Calculated properties

| crystal | space group | case | functional | film's refractive index n at 193 nm | film's extinction coefficient k at 193 nm |
|---|---|---|---|---|---|
| orthorhombic K₂PdO₂ | Immm | gap: HSE06, wavelength: 193, period: 100, width: 30, height: 150 | PBEsol with the gap of HSE06, with independent particles | 2.49 | 1.23 |
| monoclinic Sn₃O₄ | P2₁/c | gap: HSE06, wavelength: 193, period: 100, width: 30, height: 150 | r2SCAN with the gap of HSE06, with independent particles | 1.68 | 1.16 |
| tetragonal BaZrN₂ | P4/nmm | gap: HSE06, wavelength: 193, period: 100, width: 30, height: 150 | r2SCAN with the gap of HSE06, with independent particles | 2.36 | 1.42 |
| monoclinic Mg₂TaN₃ | C2/c | gap: HSE06, wavelength: 193, period: 100, width: 30, height: 150 | r2SCAN with the gap of HSE06, with independent particles | 1.84 | 1.27 |
| K2PdS2 | Immm | gap: HSE06, wavelength: 193, period: 100, width: 30, height: 150 | PBEsol with the gap of HSE06, with independent particles | 2.04 | 1.18 |
| stannite-type Cu₂FeGeS₄ | - | gap: HSE06, wavelength: 193, period: 100, width: 30, height: 150 | r2SCAN+U with the gap of HSE06, with independent particles | 2.47 | 1.37 |
| rhombohedral Y₂IrAlH₁₂ | R3m | gap: HSE06, wavelength: 193, period: 100, width: 30, height: 150 | r2SCAN with the gap of HSE06, with independent particles | 2.21 | 1.49 |
| SbOF | P21/c | gap: HSE06, wavelength: 193, period: 100, width: 30, height: 150 | r2SCAN+D4 with the gap of HSE06, with independent particles | 2.28 | 0.77 |